When InSn3 (space group Pm-3m) is calculated with r2SCAN+rVV10, from the Fermi surface, the mean plasma energy ħω_p is 9.94 eV.
When Au₆Sn₅ (space group C2/c) is calculated with r2SCAN, from the Fermi surface, the mean plasma energy ħω_p is 4.57 eV.
When Cu₃GaZn₂ (space group P2/c) is calculated with r2SCAN, from the Fermi surface, the mean plasma energy ħω_p is 8.13 eV.
When Mg2InN (space group P63/mmc) is calculated with r2SCAN, from the Fermi surface, the mean plasma energy ħω_p is 4.88 eV.
We ran r2SCAN+rVV10, from the Fermi surface on InTe₃ (space group Im-3m) and found that its mean plasma energy ħω_p is 7.36 eV.
We ran r2SCAN, from the Fermi surface on NiTe₆Th₂ (space group Pm) and found that its mean plasma energy ħω_p is 2.02 eV.
When Au₃Sc (space group I4/mmm) is calculated with r2SCAN, from the Fermi surface, the mean plasma energy ħω_p is 5.18 eV.
We ran r2SCAN+rVV10, from the Fermi surface on Sr2TiTaO6 (space group Fm-3m) and found that its mean plasma energy ħω_p is 3.58 eV.
When CuRuZn₄ (space group Amm2) is calculated with r2SCAN, from the Fermi surface, the mean plasma energy ħω_p is 5.08 eV.
When Ca3Ta2Si (space group P4/nmm) is calculated with r2SCAN, from the Fermi surface, the mean plasma energy ħω_p is 2.70 eV.
We ran r2SCAN, from the Fermi surface on ScTe (space group P6₃/mmc) and found that its mean plasma energy ħω_p is 2.26 eV.
When HfPdZr₂ (space group P4mm) is calculated with r2SCAN, from the Fermi surface, the mean plasma energy ħω_p is 3.86 eV.
We ran r2SCAN, from the Fermi surface on S₃ScY₂ (space group P6₃/mmc) and found that its mean plasma energy ħω_p is 4.06 eV.
We ran r2SCAN, from the Fermi surface on SiZn₄ (space group I4/m) and found that its mean plasma energy ħω_p is 10.07 eV.
We ran r2SCAN, from the Fermi surface on C₄Hf₃Ta (space group Pm-3m) and found that its mean plasma energy ħω_p is 5.33 eV.
We ran r2SCAN, from the Fermi surface on NbO₂ (space group C2/m) and found that its mean plasma energy ħω_p is 0.47 eV.